First-principles data

Calculations on triclinic Hg2Ag2P2Se5S3 in P1 with r2SCAN+SOC (remark: doubtful: it includes the strain energy of another functional's geometry) yield a ΔE_mix vs. Pc AgHgPS4 and Pc AgHgPSe4 of 2.025 meV atom⁻¹.

Calculations on rhombohedral PtLa2Ba in R3m (on the lattice of BaLa2Co) with LAK yield a DOS near EF (about ±0.2 eV) of 1.159 states/eV per atom and an avg. Fermi velocity vF of 1.910 10⁵ m/s.

Calculations on AgAlS2 in P3m1 (+0.75% biaxial strain in the (11-20) plane) with PBEsol yield a softest optical mode frequency at q = 0 (negative if unstable) of 41.75 1/cm, a mean electronic dielectric constant ε∞ of 8.037 and a n∞ (orientational average) of 2.835. When unstrained AgAlS2 (chalcopyrite, I-42d) is measured, the refractive index is 2.3.

Calculations on monoclinic GaInSb2 in P2/m with PET-MAD-S 1.6 (machine-learned potential) (remark: doubtful) yield a formation enthalpy of 0.08 eV per atom.

With HSE06, we obtain for tetragonal CdBeGe2As4 in I-4 (-1% uniaxial strain along [001]) a calculated band gap of 1.04 eV.

With HSE06, we obtain for cubic Zn2Si in Fm-3m a DOS near EF (about ±0.2 eV) of 0.169 states/eV per atom and an avg. Fermi velocity vF of 10.40 10⁵ m/s.

Calculations on Y2In3Ga3N8 in P3m1 with SCAN (remark: doubtful: it includes the strain energy of another functional's geometry) yield a formation enthalpy of -0.60 eV per atom.

With PBEsol, we obtain for rhombohedral Pb4SnGe5 in R3m a mean atomic volume of 31.0 Å³/atom.

With LDA, we obtain for tetragonal zirconium germanate in I4_1/amd a me* of 0.59 m_e.

With r2SCAN+rVV10+SOC, we obtain for rhombohedral ZnHg2MgTe4 in R3m a formation enthalpy of -0.46 eV per atom.

Calculations on hexagonal LiICl2 in P6_3/mmc with r2SCAN+D3(BJ)-ATM (remark: without LO-TO splitting) yield a maximum zone-center phonon frequency (no LO-TO splitting) of 305 1/cm.

With BEEF-vdW, we obtain for tetragonal GaIn3As4 in P-4m2 (-0.75% biaxial strain in the (110) plane) (remark: without LO-TO splitting) a maximum zone-center phonon frequency (no LO-TO splitting) of 230 1/cm.

Calculations on RbLiSe in P4/nmm (on the lattice of KLiSe) with SCAN yield a calculated min. direct gap of 3.407 eV.

With PBEsol, we obtain for orthorhombic SnZn2Ti2 in Cmmm (remark: without LO-TO splitting) a maximum zone-center phonon frequency (no LO-TO splitting) of 285 1/cm.

With PET-MAD-S 1.6 (machine-learned potential), we obtain for tetragonal Co2CaSi2 in I4/mmm (+2.4% biaxial strain in the (001) plane) a softest optical mode frequency at q = 0 (negative if unstable) of 200.8 1/cm.

With HSE06+D3, we obtain for orthorhombic GaAlO2Cl2 in Pmm2 (on the lattice of AlInO2Cl2) a softest optical mode frequency at q = 0 (negative if unstable) of 99.93 1/cm.

With PBEsol, we obtain for hexagonal magnesium cyanamide in P6_3/mmc (-2.4% uniaxial strain along [1-100]) a calculated band gap of 3.38 eV.

Calculations on HgScAu2Si2 in P-6m2 (+1.5% biaxial strain in the (0001) plane) with PBEsol yield a mean atomic volume of 18.1 Å³/atom.

With HSE06, we obtain for monoclinic Al2AgLiTeSe3 in Cm a mean atomic volume of 25.3 Å³/atom.

With PET-OMat-S (machine-learned potential), we obtain for Rb2LiBi in Cmcm (+1% biaxial strain in the (001) plane) (remark: without LO-TO splitting) a maximum zone-center phonon frequency (no LO-TO splitting) of 389 1/cm.

With PBEsol, we obtain for trigonal CrTiSe2 in P-31m (remark: doubtful) a mean atomic volume of 16.8 Å³/atom.

With HSE12, we obtain for hexagonal Au5Sr in P6/mmm (remark: doubtful) a DOS near EF (about ±0.2 eV) of 0.273 states/eV per atom.

With TPSS, we obtain for ZnSc4Zr in P4/mmm a DOS near EF (about ±0.2 eV) of 1.263 states/eV per atom.

With PBEsol, we obtain for trigonal In2BP2Sb in P3m1 a calculated band gap of 0.00 eV.

Calculations on tetragonal EuLaPo2 in P4/mmm with PBEsol+U yield a DOS near EF (about ±0.2 eV) of 0.443 states/eV per atom, an avg. Fermi velocity vF of 6.113 10⁵ m/s, a spin polarization ratio near the Fermi energy of 5.75 % and a largest on-site spin moment of 6.752 μ_B.

With LDA, we obtain for tetragonal Ag3Ni2Rh in P4/mmm (on the lattice of RhNi2Zn3) a magnetic moment of 0.12 μ_B/atom.

Calculations on orthorhombic AlVZr2N2 in Imm2 with PET-OMat-S (machine-learned potential) yield a softest optical mode frequency at q = 0 (negative if unstable) of -140.4 1/cm.

With r²SCAN, we obtain for monoclinic GaAlIn2P3As in Cm a mean atomic volume of 23.5 Å³/atom.

With PBEsol, we obtain for monoclinic WTa5Ti2 in C2 a DOS near EF (about ±0.4 eV) of 1.307 states/eV per atom, a modulus of rigidity (Hill average) of 62.98 GPa, a polycrystalline Young's modulus (Hill) of 170.2 GPa, an ω_max(Γ) of the simulation cell of 232.0 1/cm, a ΔE_mix vs. Immm TiW3 and Immm TiTa3 of -12.67 meV atom⁻¹ and a VRH Poisson's ratio of 0.351.

With MACE-MPA-0 (machine-learned potential), we obtain for cubic CuPdMgSi in F-43m (remark: without LO-TO splitting) a maximum zone-center phonon frequency (no LO-TO splitting) of 279 1/cm.

Calculations on tetragonal VYS4 in I4_1/amd with MS2 yield a hole effective mass (harmonic mean over directions) of 1.192 m_e.

Calculations on tetragonal Au3Nb in P4/mmm with PBEsol yield a bulk modulus B of 185 GPa.